First-principles data

At the DFT-HSE06 level, a cubic InAs(100)/zinc-blende ZnTe(100) stack, fit 2 shows a valence offset (film less substrate) of -0.16 eV.
At the r2SCAN with HSE06 band edges level, V_Ta in tetragonal AlTaO4 (space group I4_1md, No. 109) (defect formation energy minimized over growth conditions) shows a formation energy with Fermi level at valence band top (charge +3) of 6.88 eV.
At the r2SCAN with spin–orbit coupling level, hexagonal Hf2Fe3Sn (space group P6_3/mmc, No. 194) shows a magnetic anisotropy constant of 1.54 MJ/m³ and a magnetic anisotropy energy of 0.31 meV per magnetic atom.
According to r2SCAN with spin–orbit coupling, rhombohedral FeCo7 (space group R-3m, No. 166) has a magnetic anisotropy constant of -0.036 MJ/m³ and a magnetic anisotropy energy of -0.0025 meV per magnetic atom.